Calculated properties

crystal	space group	case	method	incompressibility [GPa]
SrCu3Si4O12	Im-3	-	MACE-MPA-0 (machine-learned potential)	247
CsCdInCl6	P312	-	r²SCAN	17
lutetium aluminum niobium oxide (Lu2AlNbO7)	Cm	-	GGA-PBEsol	127
SrMgAg2Au3	C2	on the lattice of CaMgAg2Au3	r²SCAN	101
lead aluminum niobium oxide (Pb2AlNbO6)	Fm-3m	-	PET-OMat-S (machine-learned potential)	167
Co-Rh-Pd compound CoRh6Pd	P4/mmm	-	GGA-PBEsol	268
silver sulfide (AgS)	C2/c	-	GGA-PBEsol	49
MgCdGe	F-43m	-	DFT-LDA	60
zirconium nickel antimonide (ZrNi2Sb2)	I4/mmm	-	PET-OMat-S (machine-learned potential)	117
Mg-Ti-Ni compound MgTiNi4	F-43m	fixed MgZrNi4 cell	r²SCAN	131
Li-Sc-Co compound LiSc4Co2	R-3m	fixed LiSc4Ir2 cell	GGA-PBEsol	61
Mn5Co6Ge	Immm	-	r²SCAN	207
indium gallium aluminum arsenide (InGa2AlAs4)	I-4	-	r²SCAN	70
cesium potassium phosphide (CsK5P2)	P3m1	fixed RbK5P2 cell	r²SCAN	17
Ba-Ni-Cu compound BaNiCu2	R-3m	-	PET-OMat-S (machine-learned potential)	54
KBaAs	P-62m	-	PET-OMat-S (machine-learned potential)	24